Simulation summary

Compound & Case & Method & Remark & ΔE$_{ads}$ for the molecularly adsorbed state (negative = stable) [eV] \\
\hline
amorphous Al2O3 with 7.2 OH per nm² & Mo(CO)6 adsorbed on a full inhibitor layer of bis(dimethylamino)dimethylsilane (bound by SiMe2(NMe2)2 + H* → SiC4H12N* + C2H7N; 1.8 per nm²), less one molecule per cell,, 1.11 nm² cell & HSE06-D3(BJ)//r2SCAN+rVV10 & not checked against measurements; one patch of a glass that a learned potential made; the slab has a lower form & -0.86 \\
bare (111) face of copper & H2 adsorbed on a full inhibitor layer of methanesulfonic acid (bound by MeSO3H → CH3SO3* + ½ H2; 5.4 per nm²), 1.48 nm² cell & RPBE//r2SCAN+rVV10 & r2SCAN+rVV10 missed its lab check on layers' densities and losses & 0.52 \\
bare (0001) face of ruthenium & bis(ethylcyclopentadienyl)ruthenium adsorbed on a full inhibitor layer of diethyl disulfide (bound by Et2S2 → 2 C2H5S*; 2.5 per nm²), less one molecule per cell,, 1.57 nm² cell & optB88-vdW//r2SCAN+rVV10 & not checked against measurements & -1.26 \\
amorphous Si3N4 with 4.3 NH2 and 4.3 NH per nm² & WCl5 adsorbed, 1.16 nm² cell & r2SCAN+rVV10 & not checked against measurements; includes a surface proton's move; one patch of a glass that a learned potential made; the slab has a lower form & -2.28 \\
amorphous HfO2 with 6.7 OH per nm² & dichlorobis(cyclopentadienyl)hafnium adsorbed on a full inhibitor layer of acetylacetone (enol) (bound by Hacac + OH* → C5H7O2* + H2O; 3.3 per nm²), 1.19 nm² cell & HSE06-D3(BJ)//r2SCAN+rVV10 & not checked against measurements; one patch of a glass that a learned potential made & -0.81 \\
Si(100)-(2×1), with one H on each dimer atom & tetrakis(dimethylamido)hafnium adsorbed on a full inhibitor layer of butylphosphonic acid (bound by BuPO3H2 + H* → PC4H10O3* + H2; 5.1 per nm²), 1.18 nm² cell & HSE06-D3(BJ)//r2SCAN+rVV10 & not checked against measurements & -0.67 \\
bare (110) face of tungsten & tricarbonyl(cycloheptatriene)molybdenum adsorbed on a full inhibitor layer of (dimethylamino)trimethylsilane (bound by SiMe3(NMe2) → SiC5H14N* + ½ H2; 2.0 per nm²), 1.48 nm² cell & r2SCAN+rVV10 & not checked against measurements & -0.64 \\
SiOCH, modeled as methylated amorphous SiO$_2$ with 2.8 Si-CH$_3$ and 1.4 OH per nm² & MoO2Cl2 adsorbed on a full inhibitor layer of butylphosphonic acid (bound by BuPO3H2 + OH* → PC4H10O3* + H2O; 0.7 per nm²), 1.45 nm² cell & ωB97M-V//r2SCAN+rVV10 & not checked against measurements; one patch of a glass that a learned potential made; the slab may have a lower form & -0.92 \\
bare (110) face of molybdenum & tricarbonyl(cycloheptatriene)molybdenum adsorbed on a full inhibitor layer of 3-hexyne (bound by hexyne → C6H9* + ½ H2; 3.3 per nm²), 1.54 nm² cell & r2SCAN+rVV10 & not checked against measurements & -0.69 \\
bare TiN(100) & ZrCl4 adsorbed on a full inhibitor layer of butanethiol (bound by BuSH → C4H9S* + ½ H2; 5.6 per nm²), 1.78 nm² cell & optB88-vdW//r2SCAN+rVV10 & not checked against measurements; the reference layer relaxed to a lower form & -0.44 \\
bare (111) face of platinum & dicarbonyl(cyclopentadienyl)(ethyl)ruthenium adsorbed, 1.07 nm² cell & RPBE//r2SCAN+rVV10 & not checked against measurements; its electronic state is in doubt & 0.18 \\